First-principles data

We ran PBEsol on Na2VI3F (Immm) and found that its compression modulus is 29 GPa.
We ran SevenNet-0 (machine-learned potential) on MgHfIrAl (F-43m) (remark: without LO-TO splitting) and found that its highest optical phonon frequency at Γ is 259 cm^-1.